At the r2SCAN level, a H interstitial paired with a H interstitial in rhombohedral lanthanum aluminium oxide in R-3c, No. 167 (in its lowest form at each charge) (remark: not checked against measurements) shows a transition level above valence band (+2/0) of 2.50 eV.

According to HSE06, a Ta substitutional on Hf in polar orthorhombic hafnium(IV) oxide in Pca21, No. 29 (remark: spin-orbit coupling matters here, and is left out; less sure for a partly filled d or f shell; an unsure finite-size correction; the host's gap may be too narrow; this method missed its lab check) has a transition level above valence band (-3/-5) of 5.64 eV and a transition level below conduction band (-3/-5) of 0.44 eV.

At the r2SCAN+rVV10 level, Ga at the Ge site of monolayer GeS in its puckered, phosphorene-type phase (free-standing) (remark: such values missed their lab check) shows a transition level above valence band (+1/0) of 0.39 eV, a transition level below conduction band (+1/0) of 1.59 eV, a transition level relative to the vacuum level (+1/0) of -4.95 eV, a transition level above valence band (0/-1) of 1.21 eV, a transition level below conduction band (0/-1) of 0.77 eV and a transition level relative to the vacuum level (0/-1) of -4.13 eV.

At the HSE06 level, a C interstitial in monoclinic diarsenic triselenide in P21/c, No. 14 (remark: a lower state may be missing; this method missed its lab check) shows a transition level above valence band (+2/0) of 0.44 eV and a transition level below conduction band (+2/0) of 1.62 eV.

According to HISS, a missing C atom paired with a Ti substitutional on Si in 4H-carborundum in P63mc, No. 186 (on the hexagonal site of C and the quasi-cubic site of Si, net spin 1 μB at charge +1 and 0 μB at charge 0) (remark: the spin is unsure; this method missed its lab check) has a transition level above valence band (+1/0) of 1.70 eV and a transition level below conduction band (+1/0) of 1.98 eV.

At the r2SCAN+rVV10 with HSE06 band edges + a hydrogenic model with r2SCAN's band mass level, a Ta substitutional on Mo in 3R-moly disulfide (remark: spin-orbit coupling matters here, and is left out; less sure for a partly filled d or f shell; this method missed its lab check) shows a transition level above valence band (0/-1) of 0.08 eV and a transition level below conduction band (0/-1) of 1.34 eV.

At the DD-RSH-CAM + a hydrogenic model with r2SCAN's band mass level, a Mg interstitial in cubic diindium trioxide (remark: a lower state may be missing; the host's gap may be too wide; this method missed its lab check) shows a transition level above valence band (+2/+1) of 3.58 eV, a transition level below conduction band (+2/+1) of 0.10 eV, a transition level above valence band (+1/0) of 3.65 eV and a transition level below conduction band (+1/0) of 0.03 eV.

At the G0W0 from r2SCAN + r2SCAN relaxation energies level, an As interstitial in ordered Hf0.5Zr0.5O2 in P21, No. 4 (an ordered alloy) (remark: a lower state may be missing; the guest may have taken a host atom's site; the host's gap may be too narrow; not converged with the cell's size; not checked against measurements) shows a transition level above valence band (-1/-3) of 3.91 eV.

At the rev-vdW-DF2 level, In monovacancy in a free-standing InSe monolayer (remark: one charge is never the lowest in HSE06 (negative U); such values missed their lab check) shows a transition level above valence band (+1/0) of 0.35 eV, a transition level below conduction band (+1/0) of 1.11 eV, a transition level relative to the vacuum level (+1/0) of -5.80 eV, a transition level above valence band (0/-1) of 0.62 eV, a transition level below conduction band (0/-1) of 0.84 eV and a transition level relative to the vacuum level (0/-1) of -5.54 eV.

At the dielectric-dependent range-separated hybrid r2SCAN level, interstitial lithium within the layer of free-standing single-layer 2H-MoSe2 (remark: the same atoms are lower as another defect; such values missed their lab check) shows a transition level above valence band (0/-1) of 1.81 eV, a transition level below conduction band (0/-1) of 0.62 eV and a transition level relative to the vacuum level (0/-1) of -4.17 eV.

According to DD-r2SCAN, an O self-interstitial in tetragonal rutile tin(IV) oxide (in its lowest form at each charge) (remark: not checked against measurements) has a transition level above valence band (+2/+1) of 0.70 eV, a pressure coefficient of the transition level's height above the valence band (+2/+1) of 5 meV/GPa and a pressure coefficient of the transition level's depth below the conduction band (+2/+1) of 48 meV/GPa.

At the HSE06 level, As on Mg's site in MgO in Fm-3m (remark: a charge may not be stable; the host's gap may be too narrow) shows a transition level above valence band (0/-1) of 5.68 eV, a transition level below conduction band (0/-1) of 0.86 eV, a transition level above valence band (-1/-2) of 5.81 eV, a transition level below conduction band (-1/-2) of 0.72 eV, a transition level above valence band (-2/-3) of 6.03 eV and a transition level below conduction band (-2/-3) of 0.51 eV.

At the r2SCAN+rVV10 + spin-orbit coupling level, an adatom of Se on free-standing monolayer WSe2 (2H) under 2% biaxial compression (remark: such values missed their lab check) shows a transition level above valence band (0/-1) of 1.64 eV, a transition level below conduction band (0/-1) of -0.22 eV and a transition level relative to the vacuum level (0/-1) of -3.39 eV.

According to HSE06 on r2SCAN geometries, an interstitial metal atom, Ge, in organosilicate low-k dielectric (SiCOH) with [CH3]/[Si] = 2/3 (mean over cells' lowest sites) (remark: not checked against measurements; the glass is a bond-switching model) has a transition level above valence band (+2/+1) of 2.40 eV and a transition level above valence band (+1/0) of 2.45 eV.

According to r2SCAN with HSE06 band edges, a Zr substitutional on Be in wurtzite beryllium monoxide (remark: less sure for a partly filled d or f shell; an unsure finite-size correction; the host's gap may be too narrow) has a transition level above valence band (+2/+1) of 5.19 eV, a transition level below conduction band (+2/+1) of 4.38 eV, a transition level above valence band (-2/-4) of 8.88 eV and a transition level below conduction band (-2/-4) of 0.69 eV.

At the r2SCAN level, an As substitutional on Si in β-trisilicon tetranitride in P63/m, No. 176 (net spin 0 μB at charge +1 and 1 μB at charge 0) (remark: one charge is never the lowest (negative U); this method missed its lab check) shows a transition level above valence band (+1/0) of 2.90 eV and a transition level below conduction band (+1/0) of 2.09 eV.

According to DD-RSH-CAM, a Zn interstitial in ordered Ga0.125Al0.875N in Cm, No. 8 (an ordered alloy) (remark: a charge may not be stable; a lower state may be missing; this method missed its lab check) has a transition level above valence band (0/-2) of 5.73 eV and a transition level below conduction band (0/-2) of 0.26 eV.

At the G0W0 from r2SCAN + r2SCAN relaxation energies level, Cd at a substitutional site in cubic diamond (carbon) (remark: not converged with the cell's size; the host's gap may be too narrow; not checked against measurements) shows a transition level above valence band (-1/-2) of 3.82 eV.

According to DD-r2SCAN, a vacancy of As next to a vacancy of In in CuAu-I ordered InGaAs2 in P-4m2 (an ordered alloy, in its lowest form at each charge) (remark: not checked against measurements) has a transition level above valence band (+1/0) of 0.15 eV, a pressure coefficient of the transition level's height above the valence band (+1/0) of -8 meV/GPa and a pressure coefficient of the transition level's depth below the conduction band (+1/0) of 108 meV/GPa.

According to HSE06, an Au substitutional on Al in aluminium arsenide (AlAs) (remark: spin-orbit coupling matters here, and is left out; less sure for a partly filled d or f shell) has a transition level above valence band (+1/0) of 0.21 eV, a transition level below conduction band (+1/0) of 1.87 eV, a transition level above valence band (0/-1) of 0.81 eV, a transition level below conduction band (0/-1) of 1.28 eV, a transition level above valence band (-1/-2) of 1.36 eV and a transition level below conduction band (-1/-2) of 0.73 eV.

According to rev-vdW-DF2, Sb substituting for B in free-standing single-layer h-BN (remark: such values missed their lab check) has a transition level above valence band (0/-1) of 4.60 eV and a transition level relative to the vacuum level (0/-1) of -1.37 eV.

At the G0W0 from r2SCAN + r2SCAN+rVV10 relaxation energies level, an Al substitutional on W in 2H-tungsten(IV) sulfide (remark: a lower state may be missing; the carriers may be the host's own; a doubtful quasiparticle; not converged with the cell's size; not checked against measurements) shows a transition level above valence band (0/-1) of 0.39 eV.

According to DD-RSH-CAM, an Al interstitial in silicon carbodiimide nitride (Si2CN4) in Aea2, No. 41 (remark: a lower state may be missing; this method missed its lab check) has a transition level above valence band (+1/0) of 3.48 eV, a transition level below conduction band (+1/0) of 3.99 eV, a transition level above valence band (0/-1) of 4.16 eV and a transition level below conduction band (0/-1) of 3.31 eV.

According to DD-RSH-CAM, a N substitutional on Ge in ordered Ge0.25Si0.75 in P-4m2, No. 115 (an ordered alloy) (remark: this method missed its lab check) has a transition level above valence band (+1/0) of 0.26 eV, a transition level below conduction band (+1/0) of 0.63 eV, a transition level above valence band (0/-1) of 0.69 eV and a transition level below conduction band (0/-1) of 0.20 eV.

At the G0W0 from r2SCAN + r2SCAN relaxation energies level, a Sb substitutional on Al in aluminium nitride (AlN) (remark: an unsure finite-size correction; a charge may not be stable; the host's gap may be too narrow; not converged with the cell's size; not checked against measurements) shows a transition level above valence band (+2/+1) of 3.51 eV.

According to dielectric-dependent range-separated hybrid r2SCAN, Se at the Sn site of monolayer SnSe in its puckered, phosphorene-type phase (free-standing) (remark: the same atoms are lower as another defect; such values missed their lab check) has a transition level above valence band (+2/0) of 0.21 eV, a transition level below conduction band (+2/0) of 1.98 eV and a transition level relative to the vacuum level (+2/0) of -4.87 eV.

According to r2SCAN with HSE06 band edges, an As substitutional on O in ferroelectric lithium metatantalate in R3c, No. 161 (remark: the host's gap is unsure; this method missed its lab check) has a transition level above valence band (+3/+1) of 3.83 eV, a transition level below conduction band (+3/+1) of 1.60 eV, a transition level above valence band (+1/-1) of 3.94 eV and a transition level below conduction band (+1/-1) of 1.50 eV.

According to r2SCAN, a H interstitial paired with a Ge substitutional on Ga in gallium mononitride (GaN) (net spin 1 μB at charge +1 and 0 μB at charge 0, in a metastable form at charge +1) (remark: one charge is never the lowest (negative U); the pair isn't bound at some charges; this method missed its lab check) has a transition level above valence band (+1/0) of 0.76 eV and a transition level below conduction band (+1/0) of 1.61 eV.

At the HSE06 level, In at a substitutional site paired with Ga at a substitutional site in elemental silicon (Si) (in its lowest form at each charge) shows a transition level above valence band (0/-1) of 0.67 eV, a pressure coefficient of the transition level's height above the valence band (0/-1) of -8 meV/GPa and a pressure coefficient of the transition level's depth below the conduction band (0/-1) of -10 meV/GPa.

At the r2SCAN+rVV10 with HSE06 band edges + a hydrogenic model with r2SCAN's band mass level, a Ge substitutional on In in indium monoarsenide (InAs) (remark: spin-orbit coupling matters here, and is left out; this method missed its lab check) shows a transition level above valence band (+1/0) of 0.42 eV and a transition level below conduction band (+1/0) of 0.00 eV.

At the HSE06 level, a Zn-on-Ga antisite paired with a W substitutional on In in indium gallium zinc oxide (InGaZnO4) in P2/m, No. 10 (with its cations ordered, in its lowest form at each charge) (remark: not checked against measurements) shows a transition level above valence band (+2/+1) of 2.40 eV, a pressure coefficient of the transition level's height above the valence band (+2/+1) of -35 meV/GPa and a pressure coefficient of the transition level's depth below the conduction band (+2/+1) of 58 meV/GPa.

At the r2SCAN+rVV10 + spin-orbit coupling level, Sn on Se's site in free-standing monolayer 1T-SnSe2 (remark: the same atoms are lower as another defect; such values missed their lab check) shows a transition level above valence band (+2/+1) of -0.13 eV, a transition level below conduction band (+2/+1) of 1.21 eV and a transition level relative to the vacuum level (+2/+1) of -6.42 eV.